Relaxed structures from a DFT study of the aqueous oxidation of the Ga-Sb bond of GaCl2(H2O)-SbH2 (a cluster model of GaSb) by H2O2; 3 further explicit waters

They can include metastable forms and fragments. Learned potentials proposed many of the starting structures.

An intermediate (2 Cl, 1 Ga, 12 H, 6 O and 1 Sb atoms, singlet), relaxed in B3LYP-D4 in a continuum of water:
22
pbc="F F F"
O -1.575 -2.311 0.071
Ga 0.948 1.544 -0.569
Cl 0.545 3.561 -1.49
Cl 2.692 1.883 0.869
Sb 1.105 -0.641 -2.025
O -0.821 2.366 1.543
O -0.568 1.275 0.628
O -0.297 -0.948 1.823
O 2.27 -1.281 1.646
O -2.5 0.042 -0.952
H -0.942 -2.684 -0.563
H -1.968 -1.524 -0.394
H 2.314 0.074 -3.021
H -0.139 -0.074 -3.07
H -1.56 2.831 1.109
H 2.572 -0.369 1.46
H -0.774 -1.576 1.158
H -0.421 -0.005 1.415
H 0.705 -1.136 1.767
H 2.464 -1.771 0.829
H -2.136 0.145 -1.846
H -1.914 0.598 -0.389

An intermediate (2 Cl, 1 Ga, 12 H, 6 O and 1 Sb atoms, singlet), relaxed in B3LYP-D4 in a continuum of water:
22
pbc="F F F"
O -2.257 -0.235 -1.588
Ga 0.639 -2.05 0.452
Cl 2.69 -1.72 1.341
Cl 0.984 -3.055 -1.543
Sb -1.224 -3.042 2.02
O 0.077 -0.249 -0.052
O 1.064 0.403 -0.897
O -0.125 1.417 2.174
O -0.31 1.158 -2.809
O 1.868 2.236 0.567
H -2.441 -1.113 -1.955
H -1.523 -0.374 -0.947
H -2.446 -2.406 0.99
H -1.218 -1.601 2.959
H -0.482 2.114 -2.798
H 0.498 0.789 -1.736
H 1.255 2.086 1.335
H 0.088 0.92 2.979
H -0.184 0.735 1.465
H -1.166 0.72 -2.554
H 2.763 2.054 0.899
H 1.45 1.212 -0.299
